DFT results

r2SCAN gives K substituting for Zr (K_Zr) in scheelite-type ZrSiO4 (1 out of 4) a substitution energy E_sub of 13.27 eV.
PBEsol predicts that Sr substituting for Ca in BaCaFe2O6 (P4/mmm) (1 in 4) has a substitution energy E_sub of -0.16 eV.
LDA predicts that La substituting for Ba (La_Ba) in K2BaBiH (P2/m) (1 out of 6) (remark: doubtful: it includes the strain energy of another functional's geometry) has a substitution energy E_sub of 0.73 eV.
OFR2 gives Mn substituting for Nb in NbRu2Al (Fm-3m) (1 in 8) (remark: doubtful: it includes the strain energy of another functional's geometry) a substitution energy E_sub of 0.95 eV.
HSE06 gives Fe substituting for Cu (Fe_Cu) (next to 10 Cu and 2 In) in Cu7In (Fm-3m) (1 out of 28) (remark: doubtful: it includes the strain energy of another functional's geometry) a substitution energy E_sub of 0.56 eV.
HSE06 gives Be substituting for Al (Be_Al) in Ta3Al2C (P4132) (1 out of 8) (remark: doubtful: it includes the strain energy of another functional's geometry) a substitution energy E_sub of 0.45 eV.
HSE06 gives In substituting for Al (In_Al) (next to 1 Au and 3 Ge) in CaAuAl4Ge2 (R-3m) (1 out of 16) a substitution energy E_sub of 0.45 eV.
HSE06 gives Fe substituting for Ag (Fe_Ag) in chalcopyrite AgGaTe2 (1 out of 8) (remark: doubtful: it includes the strain energy of another functional's geometry) a substitution energy E_sub of 0.46 eV.
rev-vdW-DF2 gives Se substituting for As (Se_As) (8-fold site) in Nb4Rh5As5 (I-4) (1 out of 15) (remark: doubtful: it includes the strain energy of another functional's geometry) a substitution energy E_sub of 0.34 eV.
SOGGA gives I substituting for Te (I_Te) (site 3 of 5) in MgHg3ZnTe5 (Cm) (1 out of 15) (remark: doubtful: it includes the strain energy of another functional's geometry) a substitution energy E_sub of 0.43 eV.
PET-OMAD-S (machine-learned potential) predicts that Au substituting for Mg (Au_Mg) in MgYAl4 (P-3m1) (1 out of 6) has a substitution energy E_sub of -0.19 eV.
rMS-RPBEl gives Zn substituting for Mg (Zn_Mg) in Ca2MgPt4Al3 (P-4m2) (1 out of 4) (remark: doubtful: it includes the strain energy of another functional's geometry) a substitution energy E_sub of 0.06 eV.
WC gives Ru substituting for Pd (Ru_Pd) in A15 V3Pd (1 out of 8) (remark: doubtful: it includes the strain energy of another functional's geometry) a substitution energy E_sub of -0.64 eV.
HSE06 gives Pt substituting for Ca in CaGeO3 perovskite (Pnma) (1 in 8) a substitution energy E_sub of 8.20 eV.
HSE06 predicts that Mg substituting for Sr (Mg_Sr) in SrPtPd2As (C2/m) (1 out of 6) (remark: doubtful: it includes the strain energy of another functional's geometry) has a substitution energy E_sub of 1.55 eV.
PBEsol gives P substituting for S (P_S) (site 5 of 5) in Cd8S5Te3 (Cm) (1 out of 10) a substitution energy E_sub of 1.77 eV.
PBEsol predicts that Sn substituting for Bi (Sn_Bi) (8-fold site) in BaCaZnBi2 (Cmc21) (1 out of 12) has a substitution energy E_sub of 0.62 eV.
r2SCAN gives Ga substituting for Ti (Ga_Ti) in L12 TiRh3 (1 out of 8) a substitution energy E_sub of 1.34 eV.
PBEsol gives Li substituting for Ni (Li_Ni) in Fe2Co3Pt2Ni (C2) (1 out of 4) a substitution energy E_sub of 0.20 eV.
LDA gives Sc substituting for Zr in Hf2ZrS4Se2 (P1) (1 in 4) (remark: doubtful: it includes the strain energy of another functional's geometry) a substitution energy E_sub of -0.06 eV.
revTPSS predicts that Sb substituting for Sn (site 2 of 3) in SnGeTe2 (C2) (1 in 9) (remark: doubtful: it includes the strain energy of another functional's geometry) has a substitution energy E_sub of 0.88 eV.
r2SCAN+rVV10 gives Si substituting for Ga (Si_Ga) (site 3 of 4) in InGa4P4As (Cm) (1 out of 12) a substitution energy E_sub of 1.70 eV.
MS-B86bl gives Hf substituting for Sc (Hf_Sc) (12-fold site) in Sc6ZnTe2 (P-62m) (1 out of 18) (remark: doubtful: it includes the strain energy of another functional's geometry) a substitution energy E_sub of 0.31 eV.
HSE06 predicts that Sc substituting for Zr (Sc_Zr) in Tl2PbZrSe4 (C2/c) (1 out of 4) (remark: doubtful: it includes the strain energy of another functional's geometry) has a substitution energy E_sub of 0.24 eV.